Calculated properties

- polonium dioxide [Fm3̄m, #225], tellurium on the polonium site (Te_{Po}), 1-in-16 replacement: HSE06 theoretical largest gap near EF 2.348 eV, theoretical energy separation between the highest filled and lowest empty states 2.348 eV